Relaxed structures from a DFT study of interstitial Si at the 90° Shockley partial in Si (Fd-3m)

They can include metastable forms and reference structures, such as a clean host or a free molecule. Learned potentials proposed many of the starting structures, and made any amorphous part.

The defect in the dipole's cell (Si577, charge +2, net moment 1.1 μB), relaxed in r2SCAN:
577
Lattice="18.8433 -18.9121 -0.0004 21.0148 18.9121 -0.0003 0 0 15.3992" pbc="T T T"
Si 16.465 -12.979 0.029
Si 23.087 -12.983 0.043
Si 18.679 -12.195 0.03
Si 25.26 -12.145 0.042
Si 11.932 -9.848 0.018
Si 25.233 -9.807 -0.001
Si 7.477 -6.657 0.041
Si 9.706 -5.79 0.039
Si 31.893 -2.948 0.037
Si 30.765 3.371 0.018
Si 30.73 5.794 0.018
Si 32.96 6.666 0.026
Si 26.257 9.058 0
Si 28.495 9.857 0.021
Si 15.194 12.142 0
Si 21.761 12.214 0.025
Si 17.363 12.99 0.015
Si 23.976 13.002 0.037
Si 17.283 15.342 0.044
Si 21.011 -16.147 0.085
Si 16.574 -15.338 0.059
Si 9.695 -3.374 0.062
Si 5.076 -2.748 0.095
Si 31.794 -0.616 0.136
Si 38.02 -0.388 0.108
Si 35.795 0.422 0.109
Si 35.379 2.769 0.056
Si 8.643 2.899 0.128
Si 4.346 3.574 0.094
Si 23.88 15.362 0.073
Si 19.454 16.16 0.058
Si 4.744 -0.392 0.245
Si 2.49 0.407 0.164
Si 9.084 0.621 0.527
Si 29.611 -0.353 0.721
Si 11.35 0.628 1.426
Si 15.731 -0.398 1.698
Si 13.145 -3.477 1.824
Si 19.898 -3.541 1.844
Si 15.442 -2.744 1.825
Si 22.136 -2.735 1.847
Si 22.402 -0.385 1.79
Si 17.99 0.393 1.767
Si 24.668 0.414 1.765
Si 18.277 2.743 1.824
Si 24.962 2.757 1.846
Si 11.769 2.91 1.786
Si 27.267 3.463 1.847
Si 13.983 3.597 1.807
Si 20.511 3.551 1.84
Si 14.049 5.936 1.848
Si 15.324 -12.206 1.949
Si 15.295 -9.836 1.92
Si 21.952 -9.834 1.923
Si 28.521 -9.788 1.878
Si 17.526 -9.053 1.915
Si 10.814 -9.03 1.945
Si 24.151 -9.022 1.92
Si 30.738 -6.755 1.883
Si 17.557 -6.69 1.879
Si 24.176 -6.672 1.891
Si 32.948 -6.025 1.93
Si 13.082 -5.858 1.875
Si 19.79 -5.901 1.878
Si 26.388 -5.891 1.88
Si 26.464 -3.539 1.877
Si 28.697 -2.846 1.945
Si 20.628 5.911 1.873
Si 27.34 5.852 1.884
Si 29.597 6.621 1.934
Si 16.257 6.699 1.868
Si 22.86 6.703 1.883
Si 9.686 6.806 1.867
Si 16.286 9.042 1.902
Si 29.611 9.029 1.942
Si 22.9 9.066 1.914
Si 11.901 9.832 1.874
Si 25.131 9.849 1.925
Si 18.482 9.85 1.911
Si 18.452 12.205 1.943
Si 17.699 -16.139 1.996
Si 19.899 -15.345 2.002
Si 13.099 -13.013 1.956
Si 19.789 -12.987 1.962
Si 21.988 -12.191 1.962
Si 10.826 -6.625 1.951
Si 6.323 -5.888 1.971
Si 32.937 -3.708 1.967
Si 6.25 -3.515 2.008
Si 35.048 -2.773 1.977
Si 8.47 -2.65 2.022
Si 31.983 2.647 1.973
Si 5.439 2.77 2.03
Si 34.198 3.529 1.977
Si 7.568 3.665 2.04
Si 7.507 5.998 1.972
Si 25.111 12.22 1.957
Si 20.649 13.003 1.954
Si 20.549 15.36 1.989
Si 22.746 16.155 2.004
Si 1.422 -0.397 2.083
Si 34.797 -0.41 2.051
Si 32.576 0.328 2.112
Si 39.031 0.413 2.062
Si 5.809 0.423 2.195
Si 8.086 -0.313 2.386
Si 29.355 -0.716 2.876
Si 12.366 -0.307 3.418
Si 14.657 0.404 3.597
Si 12.023 -2.649 3.739
Si 19.061 -0.402 3.699
Si 25.577 -0.41 3.749
Si 21.311 0.41 3.714
Si 14.99 2.748 3.724
Si 10.77 3.76 3.735
Si 18.634 -9.843 3.845
Si 25.223 -9.822 3.849
Si 14.164 -9.054 3.84
Si 20.849 -9.052 3.843
Si 27.42 -9.048 3.807
Si 14.193 -6.672 3.805
Si 20.875 -6.694 3.81
Si 27.42 -6.728 3.806
Si 29.644 -6.075 3.828
Si 16.446 -5.906 3.798
Si 23.088 -5.892 3.811
Si 16.544 -3.542 3.757
Si 23.18 -3.539 3.784
Si 18.805 -2.755 3.763
Si 25.401 -2.757 3.796
Si 28.352 2.714 3.821
Si 21.595 2.761 3.764
Si 17.212 3.536 3.75
Si 23.854 3.554 3.773
Si 17.322 5.892 3.788
Si 23.966 5.916 3.804
Si 10.777 6.065 3.779
Si 12.995 6.745 3.775
Si 19.536 6.698 3.8
Si 26.222 6.675 3.813
Si 13.001 9.066 3.797
Si 19.574 9.057 3.832
Si 26.256 9.057 3.844
Si 15.204 9.825 3.831
Si 21.788 9.851 3.842
Si 21.009 -16.151 3.935
Si 16.556 -15.35 3.913
Si 16.453 -12.99 3.881
Si 23.082 -12.99 3.893
Si 18.669 -12.203 3.881
Si 25.255 -12.156 3.891
Si 11.926 -9.856 3.868
Si 7.479 -6.66 3.889
Si 9.707 -5.792 3.888
Si 29.702 -3.772 3.852
Si 9.697 -3.376 3.911
Si 31.867 -2.989 3.9
Si 5.077 -2.749 3.944
Si 31.465 -0.701 3.914
Si 35.358 2.752 3.917
Si 30.717 3.362 3.873
Si 4.343 3.568 3.944
Si 30.71 5.785 3.865
Si 32.943 6.655 3.876
Si 28.496 9.852 3.868
Si 15.182 12.157 3.871
Si 21.761 12.212 3.874
Si 17.354 12.994 3.873
Si 23.976 12.999 3.885
Si 17.265 15.346 3.914
Si 23.88 15.36 3.923
Si 19.439 16.16 3.922
Si 37.963 -0.395 3.997
Si 2.489 0.404 4.017
Si 27.747 0.434 3.96
Si 35.706 0.398 4.032
Si 8.645 2.898 3.977
Si 4.744 -0.394 4.095
Si 9.091 0.621 4.375
Si 11.357 0.629 5.274
Si 15.729 -0.397 5.547
Si 17.987 0.393 5.617
Si 11.772 2.911 5.635
Si 28.518 -9.8 5.729
Si 30.746 -6.811 5.748
Si 17.548 -6.698 5.729
Si 24.152 -6.698 5.741
Si 13.082 -5.858 5.724
Si 19.78 -5.907 5.729
Si 26.358 -5.932 5.729
Si 26.426 -3.595 5.719
Si 13.145 -3.477 5.673
Si 19.882 -3.547 5.697
Si 28.643 -2.888 5.736
Si 15.442 -2.744 5.675
Si 22.112 -2.739 5.704
Si 22.321 -0.383 5.669
Si 24.544 0.43 5.666
Si 18.276 2.741 5.673
Si 24.933 2.768 5.709
Si 27.228 3.534 5.735
Si 13.986 3.597 5.656
Si 20.509 3.551 5.69
Si 14.05 5.936 5.697
Si 20.627 5.91 5.722
Si 16.258 6.697 5.716
Si 22.858 6.704 5.732
Si 9.684 6.797 5.717
Si 11.907 9.79 5.732
Si 17.695 -16.144 5.844
Si 13.074 -13.035 5.806
Si 19.783 -12.994 5.811
Si 15.305 -12.222 5.798
Si 21.982 -12.201 5.811
Si 15.284 -9.848 5.769
Si 21.941 -9.846 5.773
Si 17.517 -9.063 5.765
Si 10.813 -9.029 5.795
Si 24.137 -9.041 5.77
Si 10.826 -6.624 5.801
Si 32.924 -6.002 5.802
Si 6.325 -5.889 5.818
Si 35.002 -2.762 5.839
Si 28.739 -0.553 5.78
Si 31.91 2.639 5.821
Si 34.152 3.499 5.826
Si 27.319 5.899 5.757
Si 7.505 5.992 5.822
Si 29.592 6.623 5.789
Si 16.286 9.04 5.752
Si 29.61 9.03 5.794
Si 22.9 9.067 5.763
Si 18.481 9.85 5.76
Si 25.131 9.849 5.772
Si 18.45 12.205 5.794
Si 25.113 12.22 5.803
Si 20.648 13 5.803
Si 20.548 15.357 5.84
Si 19.894 -15.35 5.851
Si 32.887 -3.673 5.865
Si 6.254 -3.516 5.855
Si 8.473 -2.651 5.87
Si 1.42 -0.401 5.934
Si 34.512 -0.432 5.909
Si 39.027 0.409 5.914
Si 5.44 2.767 5.878
Si 7.568 3.661 5.889
Si 22.745 16.151 5.854
Si 32.123 0.262 5.984
Si 5.815 0.421 6.041
Si 8.092 -0.314 6.233
Si 12.368 -0.306 7.27
Si 14.658 0.406 7.449
Si 16.444 -5.907 7.649
Si 29.647 -3.781 7.649
Si 16.539 -3.543 7.609
Si 23.176 -3.541 7.632
Si 18.797 -2.756 7.619
Si 25.392 -2.751 7.63
Si 12.025 -2.648 7.589
Si 19.035 -0.401 7.564
Si 25.571 -0.396 7.585
Si 21.27 0.417 7.593
Si 27.787 0.382 7.614
Si 14.989 2.751 7.576
Si 21.583 2.765 7.622
Si 17.212 3.534 7.601
Si 23.84 3.565 7.636
Si 10.771 3.758 7.585
Si 17.323 5.889 7.637
Si 10.777 6.062 7.63
Si 12.998 6.733 7.631
Si 19.536 6.696 7.65
Si 16.447 -12.995 7.727
Si 23.081 -12.993 7.742
Si 18.664 -12.208 7.728
Si 25.254 -12.161 7.741
Si 11.924 -9.855 7.718
Si 18.63 -9.847 7.694
Si 25.22 -9.829 7.699
Si 14.163 -9.054 7.69
Si 20.845 -9.055 7.692
Si 27.418 -9.058 7.657
Si 7.48 -6.656 7.739
Si 14.191 -6.672 7.655
Si 20.87 -6.697 7.66
Si 27.417 -6.741 7.652
Si 29.638 -6.079 7.655
Si 23.082 -5.896 7.661
Si 9.708 -5.789 7.737
Si 28.338 2.695 7.655
Si 30.7 3.367 7.735
Si 30.706 5.788 7.724
Si 23.959 5.926 7.661
Si 26.208 6.706 7.678
Si 32.939 6.656 7.727
Si 13.005 9.05 7.658
Si 19.575 9.055 7.681
Si 26.25 9.077 7.702
Si 15.203 9.823 7.681
Si 21.789 9.849 7.692
Si 28.496 9.858 7.719
Si 15.178 12.156 7.719
Si 21.764 12.21 7.722
Si 17.349 12.999 7.72
Si 23.978 12.997 7.733
Si 21.011 -16.152 7.782
Si 16.546 -15.356 7.756
Si 9.699 -3.374 7.761
Si 31.767 -2.892 7.779
Si 5.081 -2.751 7.792
Si 37.909 -0.399 7.81
Si 35.618 0.384 7.821
Si 35.344 2.749 7.754
Si 8.645 2.896 7.828
Si 4.345 3.567 7.792
Si 17.255 15.354 7.759
Si 23.885 15.357 7.768
Si 19.431 16.161 7.765
Si 4.754 -0.395 7.939
Si 2.504 0.404 7.855
Si 31.235 -0.618 8.063
Si 9.091 0.619 8.225
Si 11.356 0.628 9.125
Si 29.046 -0.628 9.215
Si 15.722 -0.397 9.405
Si 26.422 -3.593 9.55
Si 13.144 -3.476 9.525
Si 19.884 -3.546 9.549
Si 28.636 -2.91 9.537
Si 15.441 -2.744 9.529
Si 22.329 -0.384 9.521
Si 17.976 0.394 9.483
Si 24.557 0.427 9.512
Si 18.272 2.742 9.529
Si 11.771 2.91 9.487
Si 13.984 3.597 9.511
Si 20.504 3.554 9.549
Si 15.316 -12.21 9.647
Si 15.29 -9.84 9.619
Si 21.942 -9.845 9.622
Si 28.52 -9.799 9.579
Si 17.521 -9.057 9.615
Si 10.814 -9.026 9.644
Si 24.139 -9.04 9.618
Si 30.742 -6.796 9.585
Si 17.551 -6.694 9.58
Si 24.157 -6.697 9.587
Si 32.921 -5.985 9.64
Si 13.082 -5.856 9.575
Si 19.782 -5.905 9.581
Si 26.363 -5.93 9.571
Si 22.115 -2.738 9.554
Si 24.94 2.767 9.557
Si 27.236 3.533 9.57
Si 14.049 5.936 9.556
Si 20.624 5.912 9.576
Si 27.321 5.9 9.599
Si 29.59 6.634 9.641
Si 16.259 6.693 9.565
Si 22.855 6.708 9.589
Si 9.685 6.798 9.568
Si 16.288 9.035 9.598
Si 29.61 9.037 9.645
Si 22.899 9.07 9.617
Si 11.906 9.802 9.58
Si 18.482 9.848 9.607
Si 25.128 9.86 9.629
Si 18.453 12.203 9.636
Si 20.651 13 9.648
Si 17.696 -16.142 9.683
Si 19.896 -15.349 9.695
Si 13.089 -13.017 9.653
Si 19.784 -12.993 9.658
Si 21.983 -12.2 9.66
Si 10.827 -6.622 9.651
Si 6.325 -5.888 9.669
Si 32.868 -3.651 9.684
Si 6.255 -3.515 9.706
Si 35 -2.762 9.688
Si 8.473 -2.65 9.721
Si 39.03 0.41 9.713
Si 31.953 2.66 9.674
Si 5.44 2.767 9.728
Si 34.179 3.523 9.671
Si 7.568 3.662 9.739
Si 7.506 5.992 9.672
Si 25.112 12.227 9.657
Si 20.554 15.357 9.679
Si 22.75 16.151 9.695
Si 1.422 -0.401 9.756
Si 34.613 -0.417 9.799
Si 32.316 0.309 9.907
Si 5.817 0.421 9.89
Si 8.092 -0.313 10.084
Si 12.362 -0.307 11.123
Si 28.024 0.336 11.127
Si 25.732 -0.389 11.347
Si 14.65 0.405 11.305
Si 12.022 -2.649 11.441
Si 19.048 -0.401 11.42
Si 21.29 0.414 11.448
Si 14.987 2.748 11.429
Si 28.396 2.674 11.448
Si 10.77 3.76 11.437
Si 18.639 -9.837 11.544
Si 25.225 -9.822 11.548
Si 14.169 -9.047 11.54
Si 20.854 -9.047 11.542
Si 27.422 -9.048 11.506
Si 14.195 -6.667 11.505
Si 20.882 -6.688 11.509
Si 27.426 -6.728 11.497
Si 29.646 -6.054 11.498
Si 16.448 -5.903 11.5
Si 23.096 -5.885 11.507
Si 29.66 -3.753 11.473
Si 16.544 -3.541 11.461
Si 23.197 -3.528 11.477
Si 18.804 -2.754 11.472
Si 25.418 -2.733 11.462
Si 21.59 2.764 11.474
Si 17.209 3.535 11.454
Si 23.85 3.56 11.485
Si 17.322 5.89 11.489
Si 23.962 5.922 11.513
Si 10.776 6.066 11.483
Si 12.993 6.749 11.486
Si 19.534 6.698 11.502
Si 26.211 6.702 11.523
Si 12.998 9.073 11.514
Si 19.575 9.057 11.53
Si 15.205 9.82 11.522
Si 21.788 9.852 11.543
Si 15.186 12.15 11.547
Si 21.009 -16.15 11.629
Si 16.571 -15.34 11.604
Si 16.462 -12.981 11.575
Si 23.082 -12.99 11.592
Si 18.677 -12.197 11.578
Si 25.256 -12.156 11.59
Si 11.93 -9.846 11.567
Si 7.479 -6.655 11.591
Si 9.707 -5.789 11.588
Si 9.697 -3.374 11.612
Si 31.797 -2.898 11.624
Si 5.08 -2.749 11.641
Si 38.006 -0.391 11.648
Si 35.775 0.418 11.644
Si 35.377 2.767 11.598
Si 30.734 3.394 11.569
Si 4.344 3.569 11.641
Si 30.721 5.806 11.57
Si 32.953 6.669 11.575
Si 26.252 9.076 11.552
Si 28.496 9.859 11.572
Si 21.763 12.213 11.571
Si 17.358 12.991 11.564
Si 23.977 13.001 11.585
Si 17.275 15.343 11.59
Si 23.884 15.361 11.618
Si 19.449 16.158 11.605
Si 2.493 0.405 11.694
Si 8.644 2.899 11.679
Si 4.747 -0.393 11.784
Si 31.352 -0.608 11.918
Si 9.086 0.621 12.078
Si 29.088 -0.596 12.906
Si 11.35 0.628 12.977
Si 15.724 -0.398 13.255
Si 22.408 -0.384 13.346
Si 17.979 0.395 13.331
Si 24.678 0.408 13.307
Si 11.769 2.91 13.337
Si 28.52 -9.786 13.431
Si 17.56 -6.687 13.43
Si 24.17 -6.683 13.435
Si 30.733 -6.747 13.45
Si 13.083 -5.856 13.425
Si 19.793 -5.898 13.43
Si 26.378 -5.91 13.417
Si 26.452 -3.57 13.387
Si 13.144 -3.476 13.375
Si 19.902 -3.539 13.399
Si 28.667 -2.859 13.364
Si 15.441 -2.744 13.378
Si 22.141 -2.733 13.401
Si 18.273 2.743 13.379
Si 24.971 2.757 13.397
Si 27.269 3.508 13.378
Si 13.982 3.598 13.359
Si 20.507 3.554 13.397
Si 14.048 5.937 13.402
Si 20.625 5.913 13.426
Si 27.337 5.885 13.432
Si 16.257 6.696 13.414
Si 22.856 6.707 13.438
Si 9.685 6.808 13.419
Si 16.288 9.037 13.444
Si 11.898 9.839 13.44
Si 17.705 -16.136 13.537
Si 19.903 -15.343 13.548
Si 13.108 -12.998 13.501
Si 19.791 -12.986 13.51
Si 15.332 -12.197 13.497
Si 21.989 -12.193 13.51
Si 15.299 -9.829 13.469
Si 21.95 -9.837 13.472
Si 10.816 -9.025 13.495
Si 17.53 -9.049 13.465
Si 24.147 -9.028 13.468
Si 10.827 -6.621 13.502
Si 32.943 -6.016 13.477
Si 6.323 -5.886 13.52
Si 32.922 -3.695 13.497
Si 35.039 -2.772 13.518
Si 31.998 2.692 13.501
Si 34.215 3.549 13.518
Si 7.506 5.998 13.523
Si 29.601 6.632 13.489
Si 29.613 9.036 13.496
Si 22.899 9.07 13.467
Si 18.483 9.848 13.458
Si 25.129 9.854 13.481
Si 18.457 12.202 13.486
Si 25.11 12.224 13.509
Si 20.653 13.001 13.499
Si 20.557 15.358 13.529
Si 22.752 16.154 13.548
Si 6.25 -3.514 13.557
Si 8.47 -2.649 13.572
Si 1.442 -0.396 13.616
Si 34.781 -0.408 13.578
Si 32.565 0.377 13.601
Si 39.063 0.419 13.578
Si 5.438 2.77 13.578
Si 7.566 3.666 13.59
Si 5.804 0.422 13.741
Si 8.083 -0.313 13.934
Si 27.981 0.401 14.783
Si 12.361 -0.307 14.972
Si 25.747 -0.41 15.222
Si 14.65 0.405 15.152
Si 16.45 -5.903 15.348
Si 29.687 -3.616 15.347
Si 16.547 -3.54 15.308
Si 23.215 -3.526 15.331
Si 18.808 -2.753 15.315
Si 25.451 -2.748 15.319
Si 12.021 -2.65 15.29
Si 19.071 -0.401 15.254
Si 21.326 0.41 15.269
Si 14.988 2.748 15.276
Si 28.417 2.698 15.293
Si 21.6 2.761 15.315
Si 17.209 3.538 15.303
Si 23.862 3.551 15.322
Si 10.768 3.76 15.286
Si 17.321 5.894 15.339
Si 10.776 6.065 15.331
Si 12.993 6.747 15.33
Si 18.642 -9.834 15.395
Si 14.17 -9.048 15.39
Si 20.857 -9.043 15.392
Si 27.431 -9.022 15.358
Si 14.196 -6.667 15.355
Si 20.888 -6.684 15.359
Si 27.436 -6.694 15.352
Si 29.641 -5.957 15.368
Si 23.105 -5.882 15.358
Si 23.968 5.914 15.356
Si 19.534 6.699 15.352
Si 26.223 6.676 15.367
Si 13 9.069 15.354
Si 19.574 9.058 15.382
Si 15.209 9.815 15.372
Si 21.787 9.853 15.394
